DFT results

According to DFT-r2SCAN, CsCl-type BaO (Pm-3m) has a theoretical density of 6.964 g/cm^3, a mean nearest-neighbour (NN) spacing of 2.874 Å, a lattice parameter along the a axis of 3.319 Å and an average of the 8 shortest interatomic distances from the Ba site of 2.874 Å. When BaO (rock salt, Fm-3m) is measured, the density is 5.992 g/cm³ (298 K, X-ray density).
At the DFT-r2SCAN level, PtPdV (Pmmn) shows a theoretical density of 13.68 g/cm^3 and a mean nearest-neighbour (NN) spacing of 2.672 Å.
At the DFT-r2SCAN level, PbGaNb<sub>6</sub> (Pm-3) shows a theoretical density of 9.535 g/cm^3, a mean nearest-neighbour (NN) spacing of 2.630 Å, a lattice parameter along the a axis of 5.257 Å and an average of the 12 shortest interatomic distances from the Pb site of 2.962 Å.
According to DFT-HSE06, Pb<sub>5</sub>BaO<sub>6</sub> (C2/m) has a theoretical density of 9.122 g/cm^3, a mean nearest-neighbour (NN) spacing of 2.338 Å, a lattice parameter along the a axis of 6.618 Å, a b lattice parameter of 11.16 Å, a c-axis length of 6.487 Å and a cell angle beta (conventional cell) of 105.2 deg.
According to DFT-PBEsol, TiWMn4 (P-3m1) has a theoretical density of 10.34 g/cm^3, a mean nearest-neighbour (NN) spacing of 2.432 Å, a lattice parameter along the a axis of 4.669 Å, a c-axis length of 7.680 Å and an average of the 16 shortest interatomic distances from the W site of 2.769 Å.
At the DFT-r2SCAN level, ZnCa<sub>4</sub>Te<sub>5</sub> (R-3m) shows a theoretical density of 4.662 g/cm^3, a mean nearest-neighbour (NN) spacing of 3.110 Å, a lattice parameter along the a axis of 4.420 Å, a c-axis length of 54.55 Å and an average of the 6 shortest interatomic distances from the Te site of 3.136 Å.
At the DFT-r2SCAN level, CoPt2 (I41/amd) (spins alternating (110) planes) shows a theoretical density of 17.51 g/cm^3 and a mean nearest-neighbour (NN) spacing of 2.679 Å.
At the DFT-r2SCAN level, TaAu<sub>3</sub>Se<sub>4</sub> (Ima2) shows a theoretical density of 8.912 g/cm^3, a mean nearest-neighbour (NN) spacing of 2.476 Å, a lattice parameter along the a axis of 7.846 Å, a b lattice parameter of 7.958 Å and a c-axis length of 12.98 Å.